Computed values

optB88-vdW//r2SCAN+rVV10 gives the reaction MoOCl4 → MoOCl3* + Cl* at a full inhibitor layer of butanethiol (bound by BuSH → C4H9S* + ½ H2; 5.6 per nm²), less one molecule per cell, on pristine TiN(100) (1.78 nm² cell) (remark: not checked against measurements; from a constrained structure, not a true saddle; the inhibitors move aside, over an unknown barrier; the reference layer relaxed to a lower form; the top may be a constrained point on the way into the layer) a TS energy relative to separated reactants of -1.09 eV and a shift of the transition-state energy by the inhibitor, inhibited less uninhibited surface, each at its best site of 3.67 eV.
PBE0-D3(BJ) gives the gas-phase reaction Si(NHtBu)(NMe2)3 → Si(NMe2)3 + NHtBu a Si-N bond distance to the departing ligand in the reactant complex of 1.716 angstrom, a total Wiberg-Mayer bond index to the leaving ligand of 0.84, a relaxed stretching force constant of the bond being broken of 418 N/m, a Q_Bader(L), L = leaving ligand, reactant geometry of -0.77 e and a De to unrelaxed fragments of 453 kJ/mol.
r2SCAN+rVV10 predicts that a free-standing (101) slab of tetragonal (P42/nmc) HfO₂ with 6 cation layers (indexed on a 3.6 × 3.6 × 5.2 Å cell, bare, doped with 1 Nb for Hf and 1 N for O per 45 Å² cell, dopants in the outermost cation layer) (remark: not checked against measurements; the doped film is only metastable; the k-mesh can miss a band edge) has an IE (dopant-side face) of 6.82 eV, an IP (far surface) of 6.91 eV, an EEA at the dopant-side face of 2.73 eV, an electron affinity χ on the far side of the film of 2.82 eV and a calculated Eg (counting any surface states) of 4.09 eV.
rev-vdW-DF2 predicts that BF2 adsorbed on Mo(111) (remark: this method missed its lab check) has an E_form (ref. HF(g), BH₃(g), H₂(g)) of -3.66 eV.
ωB97M-V without VV10//ωB97X-D3(BJ) gives gaseous MgFCl (name: chlorofluoromagnesium) (remark: not checked against measurements) a mean static electronic polarisability of 4.98 Å3.
DFT-PBEsol predicts that randomly placed Si vacancies in TiSi2 (space group Cmcm) (6.1 per 100 lattice sites, or 9% of the Si sites) has a density of states at the Fermi level of 0.40 states/(eV atom).
r2SCAN+rVV10//rev-vdW-DF2 predicts that CH₃CO adsorbed on Ir(111) with a precoverage of 7.8 CO nm⁻² (1.03 nm² cell) (remark: the same calculation in rev-vdW-DF2 missed its lab check on clean surfaces; the layer rearranges into a higher form than its reference, and a lower one may exist) has an E_form (ref. CH₄(g), H₂O(g), H₂(g)) of 1.77 eV and a weakening of adsorption relative to the clean surface (positive if weaker) of 0.40 eV.
r2SCAN+rVV10//rev-vdW-DF2 gives Al(EtCp) adsorbed on Al-terminated RuAl(100) (remark: the same calculation in rev-vdW-DF2 missed its lab check) an adsorption energy E_ads (negative = bound) of -1.29 eV and a formation energy w.r.t. Al(s) + CH₄(g) + H₂(g) of 7.75 eV.
transition-state theory on HSE06-D3(BJ)//r2SCAN+rVV10 gives the reaction Ga (adatom) + Si (top layer) → Ga (top layer) + Si (adatom) (an adatom's exchange into the top layer) on 2×1-reconstructed clean Si(001) surface at +3.0% biaxial in-plane strain (2.51 nm² cell) (remark: not checked against measurements; a bare dimer is flat rather than buckled in some state; on this stretched face a flat dimer may be lower) a decadic logarithm of the kinetic constant for passing over the barrier, k in s⁻¹, at 400 °C of 1.4, a decadic logarithm of the kinetic constant for passing over the barrier, k in s⁻¹, at 600 °C of 3.9, a decadic logarithm of the kinetic constant for passing over the barrier, k in s⁻¹, at 800 °C of 5.5 and a decadic logarithm of the kinetic constant for passing over the barrier, k in s⁻¹, at 1000 °C of 6.7.
DFT-r2SCAN gives a threefold-coordinated Si atom (Si_3≡Si•) near the interface of HfO₂/SiO₂ on Si(001) (0.6 Å into the Si from interface 4, the lower (001) face of Si against SiO2, total charge 0, reaction: Si-H + H2O → Si-OH + H2) (remark: one path at one site in one model; an end point may not be fully relaxed; the products have a lower arrangement; not checked against measurements) an energy of the final state with respect to the neutral passivated site alone and a free H₂O molecule of 0.07 eV.
harmonic transition-state theory on RPBE//rev-vdW-DF2 predicts that the reaction HF* → F* + H* on Ru(0001) has a log10(k1/s⁻¹), forward step, T = 200 °C of 8.4, a log10(k1/s⁻¹), forward step, T = 300 °C of 9.0, a log10(k1/s⁻¹), forward step, T = 400 °C of 9.4, a base-10 logarithm of the per-site reverse rate constant in s⁻¹ at 300 °C and unit coverages of 4.7 and a log10 of the reaction probability per incident gas molecule at 300 °C of -5.5.
r2SCAN+rVV10 predicts that the band of the rock of CH3 bonded to N (the 2nd highest in wavenumber of 4 such; one mode per cell) at the reacting site after the step N-H* + SiMe2(NMe2)2 → N-SiMe2(NMe2)* + HNMe2 on β-Si₃N₄(0001) with NH₂ and NH coverages of 6.0 and 6.0 nm⁻² (1.5 nm² cell) (remark: not checked against measurements; the product may have lower forms) has an IIR per cell (E ⊥ surface) of 1.6 km/mol.
HISS gives near-interface oxygen vacancy in a-HfO₂/a-InGaZn₄O₇ (0.1 Å into the amorphous InGaZn4O7 from interface 2, total charge +2, reaction: H in the O vacancy + H on a nearby anion → the vacancy + H2) (remark: one path at one site in one model; not checked against measurements) a forward reaction barrier of 1.13 eV, a reverse barrier of 0.12 eV and a total-energy change from initial to final state of 1.01 eV.
HSE06 on r2SCAN geometries gives an In atom (bonded to 6 O at 2.07 to 2.44 Å) in amorphous In-Ga-Zn oxide (In:Ga:Zn = 2:2:1) (defect-free, quenched sample 2) (remark: such values missed their lab check, which had only other elements; a learned potential made the glass) a ¹¹⁵In NQCC (C_Q) of 237 MHz.
ωB97M-V/SMD//B3LYP-D4 with no outer waters predicts that the aqueous species Al(C₃H₂O₄)₂(H₂O)₂⁻ (octahedral, singlet, ligand bound by 4 carboxyl O; ligand, in any protonation state: malonate) has a partial charge on Al from IAO population analysis of 1.43 e, a mean intrinsic atomic orbital charge per malonate ligand of -1.41 e, a mean IAO fragment charge per aquo ligand of 0.20 e and a max q_IAO(H) of 0.444 e.
transition-state theory on optB88-vdW//r2SCAN+rVV10 predicts that the reaction C3H9OSi* + H* → C3H10OSi at a full inhibitor layer of (diethylamino)trimethylsilane (bound by SiMe3(NEt2) + H* → SiC3H9* + C4H11N; 2.5 per nm²) on a-HfO₂ with an OH site density of 6.7 sites/nm² (1.19 nm² cell) (remark: r2SCAN+rVV10 missed its lab check on layers' densities and losses; one patch of a glass that a learned potential made; the loss may only thin the layer) has a log10 of the site-normalized net reaction rate in s⁻¹ at 150 °C, with competing channels neglected of -4.2, a log10 of the site-normalized net reaction rate in s⁻¹ at 250 °C, with competing channels neglected of 0.3, a log10 of the site-normalized net reaction rate in s⁻¹ at 350 °C, with competing channels neglected of 3.3 and a log10 of the site-normalized net reaction rate in s⁻¹ at 450 °C, with competing channels neglected of 5.4.
rev-vdW-DF2 gives a layer of F adatoms on the N-terminated ε-TaN(101̄1) surface (1.12 nm² cell) a work function at a coverage of 0.9 per nm² of 4.61 eV, a q_Bader per adsorbate (average, 0.9 nm⁻²) of -0.68 e, a work function at a coverage of 3.6 per nm² of 5.53 eV, a q_Bader per adsorbate (average, 3.6 nm⁻²) of -0.66 e, a work function at a coverage of 7.1 per nm² of 6.27 eV and a q_Bader per adsorbate (average, 7.1 nm⁻²) of -0.67 e.
harmonic transition-state theory on rev-vdW-DF2 gives decomposition of adsorbed CH₃NC(CH₃)(O)NCH₃ to adsorbed CH₃NC(CH₃)O and adsorbed CH₃N on the Ni(111) surface (remark: this method missed its lab check on barriers) a log10(k1/s⁻¹), forward step, T = 200 °C of 10.9, a log10(k1/s⁻¹), forward step, T = 300 °C of 11.4, a log10(k1/s⁻¹), forward step, T = 400 °C of 11.7 and a base-10 logarithm of the per-site reverse rate constant in s⁻¹ at 300 °C and unit coverages of -6.0.
LAK on r2SCAN geometries predicts that an O atom (bonded to 1 In, 1 Ga and 1 Zn; 2.53 Å from the defect) at interstitial H (charge -1; as H on metal; nearest metals Ga at 1.6 Å, In at 2.4 Å, Zn at 2.9 Å, Ga at 2.9 Å and Ga at 3.0 Å) in amorphous In-Ga-Zn-O (In:Ga:Zn = 1:3:6) (remark: such values missed their lab check; a learned potential made the glass; usually not the lowest form at this charge; the sign means little, as η is near 1) has a ¹⁷O quadrupolar coupling constant C_Q of 3.06 MHz.
DD-PBE0 on HSE06 geometries predicts that the complex formed by an Al-site vacancy and C substituting for Al in α-Al₂O₃ (space group R3̄c) (charge +2, spin 2, about C1 symmetry, nucleus: Al with 6 O at 1.82 to 2.05 Å, 1.89 Å from the atom with the most spin) (remark: the ground state is unsure) has a ²⁷Al quadrupolar coupling constant of -4.78 MHz and a Voronoi spin population of the atom of -0.008 electrons.
r2SCAN+rVV10 gives the perovskite polymorph of PbTiO₃ ((001) film at +3% biaxial strain, space group Pmc21) (remark: not checked against measurements; functionals give different space groups) a Ti-site ECoN of 4.4, a maximum displacement d_max of Ti from its ideal site of 0.35 angstrom and a maximum displacement d_max of O from its ideal site of 0.05 angstrom.
r2SCAN+rVV10//rev-vdW-DF2 gives tetragonal Al₃Ti(110) surface (space group I4/mmm) (outer planes as cut: Al2/AlTi/Al2/AlTi at depths of 0.0/1.4/2.7/4.1 Å, axes: 3.8 × 3.8 × 8.6 Å) (remark: not checked against measurements) a vacuum work function of 4.27 eV.
RPBE on r2SCAN+rVV10 geometries gives a short-circuited Cr(001)/BaTiO₃(001)/Cr(001) capacitor with a tetragonal P4mm film (17 cation planes thick, ending in TiO2, bcc Cr strained to fit the film, abrupt single-domain model) (remark: the same calculation in HSE06 missed its lab check; sensitive to spin; carriers spilled into the film in r2SCAN+rVV10, so barriers and fields reflect a pinned band edge, not the interface) an EC − EF at the interface that the polarisation points away from of 0.46 eV, an electron Schottky barrier height with polarization pointing toward the interface of -0.14 eV, a hole injection barrier at the electrode from which the polarization points away of 1.43 eV and a depth of the valence-band maximum below the electrode Fermi level (P toward the interface) of 2.03 eV.
DFT-r2SCAN predicts that a freestanding 1.71 nm thick membrane with (001) surface orientation, made of tetragonal TaP (space group I4₁md) (12 atomic layers, unlike faces with the top one Ta-terminated) (remark: magnetic here, unlike the bulk, perhaps spuriously; functionals differ widely on its moments) has a largest atomic moment, m_max of 0.67 μ_B, a minimum local magnetic moment (negative if antiparallel to the largest) of -0.03 μ_B and a Σμ_i over all atoms in the 12-atom cell of 0.70 μ_B.
DFT-r2SCAN predicts that B migration by the vacancy mechanism in C (space group Fd-3m) (path: the lowest for long-range travel, on C's site, paired with a vacancy of C, charge -2) (remark: the pair may not be bound; this method missed its lab check) has an energy barrier to migration with the cell volume changed hydrostatically by -1.5% of 3.533 eV, an energy barrier to migration with the cell volume changed hydrostatically by +1.5% of 3.555 eV, a migration energy at -2% biaxial strain in the (001) plane for the most favorable orientation of 3.660 eV, a migration energy at -1% strain under uniaxial stress along [110], most favorable orientation of 3.531 eV and a migration energy at +1% strain under uniaxial stress along [110], most favorable orientation of 3.524 eV.
r2SCAN on r2SCAN+rVV10 geometries gives an I atom (bonded to 4 F, and to Cu of the surface) of intact adsorbed IF5 on uncovered (111) face of copper (coverage 1.14 per nm²) (remark: partly dissociated, with a bond stretched by over 18%) a net Bader charge of the iodine atom in the ground state of 1.88 e, a Q_Bader of I (final state, incl. core-hole charge) of 1.54 e and a Bader electrons gained by the adsorbate upon core-hole creation (overestimates the charge transfer) of 1.05.
HSE06 on r2SCAN geometries predicts that an In atom (bonded to 6 O; 3.90 Å from the defect) at an O vacancy holding one H (charge -1; as H on metal; the missing O was bonded to 3 In and 1 Ga; nearest metals In at 1.8 Å, In at 2.4 Å, Ga at 2.6 Å, In at 3.5 Å and In at 3.6 Å) in amorphous In-Ga-Zn-O (In:Ga:Zn = 2:1:1) (remark: such values missed their lab check, which had only other elements; a learned potential made the glass; it may ionize in a larger cell; metals trap two of the electrons, and in HSE06 such forms are almost never as stable as charge +1; includes a lasting rearrangement of the glass) has a ¹¹⁵In NQCC (C_Q) of 242 MHz.
r2SCAN+rVV10 predicts that the reaction Si-O + HF → Si-F + H-O of one molecule with one Si-O bond in organosilicate glass (SiCOH) with one methyl group to three Si (modelled as Si30C10O55H30) (at one 1.63 Å bond picked for a low product, with the attacked Si bonded to 3 O and 1 C, and the leaving O to 2 Si at an angle of 151° to the bond, at the transition state) (remark: the glass is a bond-switching model) has a net Bader charge of the silicon atom under attack of 3.13 e, a partial charge (Bader) on the leaving O of -1.57 e, a Bader charge q of the F from the incoming molecule of -0.81 e and a Bader charge on the transferred H atom of 0.69 e.
ωB97M-V/SMD//B3LYP-D4 predicts that the third transition state in the aqueous cleavage of the Zr-N bond of Zr(OH)3-NH2 (a cluster model of the oxidised surface of a nitride of Zr) by HF2⁻ (3 further explicit waters, etchant at 1 mol/L, a path on which the metal first binds the new group; at this point: Zr-N breaks) has a Wiberg bond index of the Zr–N bond to the leaving group of 0.08, an IAO atomic charge at the Zr centre of 1.80 e and a net atomic charge of the leaving N from IAO population analysis of -0.84 e.
scalar-relativistic r2SCAN gives a single gas-phase pair of neutral Li and Pb atoms (lowest electronic state found, relative to the separate atoms) (remark: not checked against measurements) an interatomic potential at 0.4 Å of 797.0 eV, an interatomic potential at 0.45 Å of 578.0 eV, an interatomic potential at 0.5 Å of 429.8 eV and an interatomic potential at 0.6 Å of 253.3 eV.
transition-state theory on ωB97M-V//r2SCAN+rVV10 gives pivalic acid adsorbed on methylated amorphous SiO₂ with 2.8 × 10¹⁴ Si-CH₃/cm² and 1.4 × 10¹⁴ OH/cm² (SiOCH model) (1.45 nm² cell) (remark: not checked against measurements; one patch of a glass that a learned potential made; the slab may have a lower form) an Arrhenius desorption activation energy of the intact molecule at 250 °C of 0.81 eV, a log10(k_des/s⁻¹) for molecular desorption at 150 °C of 8.0, a log10(k_des/s⁻¹) for molecular desorption at 250 °C of 9.8, a log10(k_des/s⁻¹) for molecular desorption at 350 °C of 11.1 and a log10(k_des/s⁻¹) for molecular desorption at 450 °C of 11.9.
r2SCAN with HSE06 band edges predicts that interstitial Na in fluorite CaF₂ (remark: a lower state may be missing; a further charge may be stable) has a highest stable defect charge state of 1 e and a q_min (lowest stable charge state) of 0.00 e.